Computed values

## methylated a-SiO2 (SiOCH model) with 2.8 Si-CH3 and 1.4 OH per nm², reaction O-H* + Si(OH)(OtBu)3 → O-Si(OH)(OtBu)2* + tBuOH (Si(OH)(OtBu)3 = tris(tert-butoxy)(hydroxy)silane), 1.45 nm² cell
HSE06-D3(BJ)//r²SCAN+rVV10 results
remark: r2SCAN+rVV10 missed its lab check on barriers; one patch of a glass that a learned potential made; the slab may have a lower form
activation energy from the adsorbed state: 1.25 eV
TS energy relative to separated reactants: 0.07 eV

## Si(111), with one H on each top Si atom, etch step (*Si)3SiH + I(g) → (*Si)3Si• + HI(g) (I• taking H), 1.15 nm² cell
HSE06-D3(BJ)//r²SCAN+rVV10 with a CCSD(T) cluster correction results
remark: this method missed its lab check on barriers; semilocal DFT tends to lower or remove radicals' barriers; the saddle may be that of another motion
activation barrier relative to the adsorbed reactants: 0.25 eV
ΔE_overall (maximum of later-state minus earlier-state energy, incl. desorption): 0.45 eV